Formula & Symmetry & Case & Method & Remark & Result \\
\hline
SiO2(101) (α-cristobalite, 4.9 single silanols/nm²) & - & band of the antisymmetric C-H stretch of CH3 bonded to Si (6 modes per cell) at the reacting site before the step O-SiMe3* + WF6 → O-WF5* + SiMe3F (earlier: SiMe3(NMe2) binds at O-H and loses NMe2 as HNMe2), 1.6 nm² cell & r2SCAN+rVV10 & not checked against measurements & absolute IR intensity A per cell (E-field perpendicular to the surface) 17 km/mol \\
reaction Al(C2H5)(Cp)* → Al(C2H5)* + (Cp)* on Al/Ru-terminated RuAl(110) & - & - & optB88-vdW//rev-vdW-DF2 & the same calculation in rev-vdW-DF2 missed its lab check; an adsorbate's ring lies on the surface, and has nearly left its metal & activation energy from the adsorbed reactant 0.13 eV \\
M-phase (P21/c) ZrO2 (001) film with 6 layers of metal ions and vacuum on both sides & - & 2×1 cell, bare, doped with 2 Gd for Zr and 1 O vacancy per 54 Å² cell, dopants in the second cation layer & LDA on r2SCAN+rVV10 geometries & not checked against measurements; includes a lasting rearrangement of the host & solution energy relative to bixbyite Gd2O3 and monoclinic ZrO2 -0.195 eV per Gd; change in E_vac(dopant side) − E_vac(far side) due to doping -0.49 eV \\
amorphous Si3N4 surface terminated with 4.3 NH2 and 4.3 NH groups per nm² & - & band of the bend of NH bonded to Hf and Si (mixed with the Si-N stretch of NH bonded to Hf and Si; Hf-N stretch of NH bonded to Hf and Si; one mode per cell) at the reacting site after the step N-H* + HfCl4 → N-HfCl3* + HCl, 1.2 nm² cell & r2SCAN+rVV10 & one small patch, and a learned potential made the glass; the product may have lower forms & band composition (share of the assigned motion) 47 % \\
a-In–Ga–Zn–O with cation ratio In:Ga:Zn = 2:1:3 & - & O atom (bonded to 3 In and 1 Zn; 2.96 Å from the defect) at an O vacancy (charge 0; the missing O was bonded to 1 Ga and 2 Zn; nearest metals Ga at 1.4 Å, Zn at 1.5 Å, Zn at 2.1 Å, Zn at 3.1 Å and In at 3.5 Å) & r2SCAN meta-GGA & such values missed their lab check; a learned potential made the glass; the sign means little, as η is near 1 & ¹⁷O quadrupolar coupling constant C_Q 3.14 MHz; asymmetry parameter of the nuclear quadrupole interaction 0.92 \\
short-circuited IrAl(001)/wz-Zn0.67Mg0.33O(0001)/IrAl(001) heterostructure with each electrode terminated by its Ir plane & - & 8 cation planes thick, ordered alloy with zigzag chains of the rarer cation, CsCl-type IrAl strained to fit the film, abrupt single-domain model & LDA on r2SCAN+rVV10 geometries & not checked against measurements; the electrode is strained by up to 6.2%; a band edge is near the Fermi level in r2SCAN+rVV10, so carriers may spill into the film & out-of-plane E-field in the film (negative if depolarizing) 4.0 MV/cm \\
the gas-phase dissociative electron attachment e⁻ + Htriaz → triaz⁻ + H & - & parent molecule: 1,3-diisopropyltriazene, triaz: the neutral radical of the 1,3-diisopropyltriazenido ligand & CCSD(T)//ωB97X-D3(BJ) & not checked against measurements & thermochemical reaction threshold ΔE(0 K) 1.95 eV \\
monoclinic ZrO2 & P21/c & Cl on O's site next to N on O's site, charge +3, spin 1/2, on the O site with 3 Zr at a mean 2.09 Å and the O site with 3 Zr at a mean 2.09 Å, about C1 symmetry, nucleus: Zr with 7 O at 2.03 to 2.28 Å, 3.1 Å from the atom with the most spin & HSE06 hybrid DFT & the isotropic part is numerically unsure by about 3 MHz; the isotropic part lacks core polarization & smallest-magnitude principal value of the ⁹¹Zr hyperfine tensor -16.1 MHz; intermediate-magnitude principal value of the ⁹¹Zr hyperfine tensor -16.5 MHz; largest-magnitude principal value of the ⁹¹Zr hyperfine tensor -25.3 MHz \\
GaN(1-100) with an overlayer of SiO2 & - & O atom (bonded to 2 Si at 1.66 to 1.85 Å and 1 Ga at 1.93 Å; 4.0 Å from the defect's centre; 0.5 Å into the amorphous SiO2 from the interface) at an O vacancy (charge +2; 1.4 Å into the amorphous SiO2 from the interface) in a stack & PBEsol ΔSCF on HSE06 geometries & atoms' shifts narrowly missed their lab check; one small model of the interface; not converged with the cell's size & ΔE_B(O 1s) referenced to the average line position inside the a-SiO2 layer without the defect 0.99 eV; initial-state part of ΔE_B(O 1s) w.r.t. the mean E_B of interior sites in amorphous SiO2 with the defect absent 2.16 eV \\
O-vacancy–2F complex near the interface of an Al2O3 overlayer on GaN(0001) & - & 1.1 Å into the amorphous Al2O3 from interface 2, the N face, (000-1), of GaN against Al2O3 & HISS & one site in one model; shallow levels aren't counted & stable charge state across the GaN band gap 0.00 e \\
SiH4(ads) → SiH3(ads) + H(ads) on Rh(211) at a Cl precoverage of 5.6 nm⁻² & - & 1.07 nm² cell & harmonic transition-state theory on r2SCAN+rVV10//rev-vdW-DF2 & the same calculation in rev-vdW-DF2 missed its lab check on clean surfaces' barriers; an adsorbed state may be short-lived; only a state on top of the layer, and a chemisorbed one may have been missed; it may split as it lands; no saddle, as the path falls straight to the products; the slab's lower magnetic state isn't used & log10 of the forward rate constant in s⁻¹ at 200 °C 12.7; log10 of the forward rate constant in s⁻¹ at 300 °C 12.4; log10 of the forward rate constant in s⁻¹ at 400 °C 12.2 \\
prereaction complex for the ligand exchange TaH3(CH3O)2(g) + BH3(g) → TaH4(CH3O)(g) + BH2OCH3(g) & - & singlet & ωB97X-D3(BJ) & - & S_rel (298 K, 1 bar, separated reactants as zero) -151.1 J/(mol K); Ta···B separation in the additional bonding contact between the reactants 2.30 angstrom; MBO of the extra Ta–B bond between the two reactants 0.52; H···B separation in the additional bonding contact between the reactants 1.26 angstrom; MBO of the extra H–B bond between the two reactants 0.64; total Hirshfeld charge of the reactant 1 fragment 0.20 e \\